Calculated properties

According to DFT-r2SCAN, Ga2MgBa2P4 [No. 12] has a barycentre of the filled part of the P 3p band referenced to the valence band edge Ev of -2.41 eV.